Simulation summary

DD-PBE0 on r2SCAN geometries predicts that interstitial Co in amorphous GeSe (mean over cells' lowest sites) (remark: not checked against measurements; a learned potential made the glass) has a (3+/2+) charge transition level above the VBM of 0.29 eV.